BiGeS4 (P-1) by r²SCAN → formation energy per atom -0.3 eV/atom
Mn2CrO6(110) slab (P42/mnm) by r²SCAN → valence band maximum below the vacuum level 6.8 eV
BaW2O7 (I4/mmm) by r²SCAN → D_calc 7.81 g/cm3, energy relative to competing phases 182 meV atom⁻¹, crystal binding energy relative to isolated atoms 6.25 eV/atom
β-tellurium trioxide(01-12) slab by r²SCAN → surface energy σ 1.4 J/m²
BaYNiO4 (C2/m) by r2SCAN+U → formation energy per atom -2.7 eV/atom
Heusler Cu2CoSn by r²SCAN → shear elastic modulus 28 GPa, E 78 GPa
bismuth oxide (P32) by DD-r2SCANH with spin-orbit coupling → calculated band gap 4.1 eV; vs measured: Bi2O3 (α): band gap 2.85 eV (indirect)
CoPd2Se2 (Ibam) by PBEsol → incompressibility 143 GPa
MnAl2BO6 (Pnma) by HSE06 → magnetic moment per atom 0.0 Bohr magnetons per atom
Na2NiN (P-3m1) by r²SCAN → volume 15 Å^3/atom
Ba2Sr6Ti5Re3O24 (C2/m) by r2SCAN+U → volume 12 Å^3/atom
ScMoO4F (P4/nmm) by G₀W₀@r2SCAN → calculated direct–fundamental quasiparticle gap difference (G₀W₀, electron–hole interaction neglected) 0.00 eV
TbMo6S8 (R-3) by r²SCAN → incompressibility 96 GPa
Mn2Ni3Ga (C2/m), double counting: fixed, bands: r2scan, kelvin: 600 by r2SCAN+DMFT at 600 K with a fixed double counting → magnetic-ion contribution to the states at the poorer edge of the DMFT gap (0 if there is no gap or a wide band sets it) 0.00 %, average long-lived magnetic moment of the Mn atoms from DMFT 3.50 μ_B
Ni2Sc2O5 (Cmcm) by r2SCAN+U → D_calc 5.17 g/cm3, energy relative to competing phases 83 meV atom⁻¹
CaB2C2 (I4/mcm) by r2SCAN+rVV10, harmonic → lowest zone-centre optical mode frequency calculated with r2SCAN (negative if imaginary) 213 1/cm, frequency of the top phonon branch at Γ at the r2SCAN level, ignoring LO-TO splitting 1300 1/cm, minimum r2SCAN phonon frequency at cell-doubling zone-boundary points (negative if imaginary) 156 1/cm, largest-magnitude imaginary frequency in the r2SCAN phonon spectrum (shown as negative, 0 if none) 0 1/cm, maximum phonon energy ħω_max (r²SCAN) 1316 1/cm, centre of gravity of the r²SCAN vibrational density of states 618 1/cm
AgFe(SeO3)2 (R-3) by r2SCAN+U+rVV10 → magnetic moment per atom 0.0 Bohr magnetons per atom
CuZnMnGaO4 (I-4) by r2SCAN+U (remark: the magnetic order is undecided) → largest local moment 4.05 μ_B, magnetic energy difference ΔE = E_other − EFM (lowest-energy other order) -0.4 meV per magnetic atom
Mg3W2H18 (P-3) by r2SCANh → calculated band gap 5.3 eV
Sc5C3As (C2/m) by r²SCAN → formation energy per atom -0.9 eV/atom
CoMnO2(BO3) (P21/c) by r2SCAN+U → calculated minimum vertical gap between the valence and conduction bands 1.29 eV
Ti11V13O54 (P-1) by r2SCAN+U → volume 18 Å^3/atom
Cu2HfRuS5 (I-4) by r2SCAN+rVV10 → D_calc 5.93 g/cm3, energy relative to competing phases 71 meV atom⁻¹, density of states at the Fermi level 0.53 per eV per atom
MgAuAs (Pnma) by r2SCAN+rVV10 → D_calc 8.63 g/cm3, energy relative to competing phases 140 meV atom⁻¹, crystal binding energy relative to isolated atoms 3.23 eV/atom, density of states at the Fermi level 0.02 per eV per atom